DFT results

| compound | symmetry | system | functional | result |
|---|---|---|---|---|
| sodium aluminum dioxide | Pna2_1 | - | DFT-HSE06 | calculated E_g^dir 5.74 eV |
| Al2 As1 Rh5(010) surface | Pbam | - | DFT-r2SCAN | workfunction 4.63 eV |
| AcI3 | P63/mmc | - | r²SCAN+rVV10 | net spin moment 0.00 Bohr magnetons per atom |
| thorium disilicide(110) surface | I4_1/amd | - | DFT-PBEsol | workfunction 3.79 eV |
| NaFe47Ge16 | I4/mmm | - | DFT-r2SCAN | modulus of elasticity in shear 71 GPa; Young's modulus E 185 GPa |
| Al1 Co2 O4 | Imma | - | DFT-r2SCAN | calculated E_g^dir 1.18 eV |
| In4 Rh2 Zr5(170) surface | Pbam | - | DFT-r2SCAN | surface energy σ 1.74 J/m2 |
| double perovskite Sr2GdRuO6 | - | - | DFT-r2SCAN | particle elongation (Gibbs–Wulff construction) 1; flatness of the equilibrium crystal shape 1.029; fraction of the Wulff shape covered by the predominant {hkl} family 24 %; mean specific surface energy of the Wulff polyhedron 1.19 J/m2; formation energy ΔE_f for a 5 nm crystallite -2.552 eV atom⁻¹; ECS sphericity 0.93 |
| Bi4 S7 Sb1(001) surface | Cm | - | r²SCAN+rVV10 | adsorption energy of undissociated CO2 with the run's XC functional -0.32 eV |
| Be2SnGeP4 | I-4 | - | DD-RSH-CAM with spin-orbit coupling | calculated band gap 1.66 eV |
| Ba3NiO5 | I4/mcm | - | DFT-r2SCAN | B_0 78 GPa |
| Ni1 Zn4(110) surface | I4/m | NSP calculation | DFT-r2SCAN | surface energy σ 1.28 J/m2 |